First-principles data

* CrAl5 (space group P6322), +0.75% biaxial strain in the (0001) plane: PBE density of states N(E) averaged over approximately E_F ± 0.4 eV 0.324 states/eV per atom, energy difference ΔE with respect to the unstrained lattice 1.193 meV per atom, mean in-plane normal stress in the tension-positive convention 1.774 GPa
* WSnSi (space group Cm): revTPSS density of states N(E) averaged over approximately E_F ± 0.4 eV 0.243 states/eV per atom
* ordered W0.125Mo0.875N (space group P-6m2), +1% uniaxial strain along [0001]: r2SCAN density of states N(E) averaged over approximately E_F ± 0.4 eV 0.371 states/eV per atom, energy difference ΔE with respect to the unstrained lattice 2.149 meV per atom, tension-positive uniaxial stress 6.622 GPa
* CoNi4Si10 (space group R-3m), -3% uniaxial strain along [0001], other dimensions held: PBE density of states N(E) averaged over approximately E_F ± 0.4 eV 0.232 states/eV per atom, energy difference ΔE with respect to the unstrained lattice 10.94 meV per atom, tension-positive uniaxial stress -9.150 GPa